DFT results

Calculations on neutral interstitial S in Ba₂S (P4/nmm) (24-atom cell, Ba-rich) with r2SCAN yield an E_form of 0.01 eV.
With LDA, we obtain for a neutral O interstitial defect in Ni₆Zn₂Ge (P6̄2m) (27-atom cell, from the pure elements) (remark: doubtful: it includes the strain energy of another functional's geometry) an E_form of -0.43 eV.